First-principles data

crystal & method & remark & electronic reaction energy [eV] & reaction free energy with each gas at 1 bar (200 °C) [eV] & reaction free energy with each gas at 1 bar (300 °C) [eV] & reaction free energy with each gas at 1 bar (400 °C) [eV] \\
\hline
reaction TiCpCl3(g) + 21/4 SiH3Cl(g) → TiSi2(s) + CpH(g) + 7/4 SiHCl3(g) + 3/2 SiCl2(g) + 13/2 H2(g) & RPBE//rev-vdW-DF2 & this method missed its lab check, putting depositions too far uphill & 2.55 & -0.05 & -0.53 & -1.03 \\
reaction Mo(PF3)6(g) + 12 (CH3)3CNH2(g) → Mo(s) + 12 CH3C(CH2)CH3(g) + 6 N2(g) + 6 PH3(g) + 18 HF(g) & optB88-vdW//rev-vdW-DF2 & this method missed its lab check, putting depositions too far uphill & 29.69 & 4.58 & 0.11 & -4.36 \\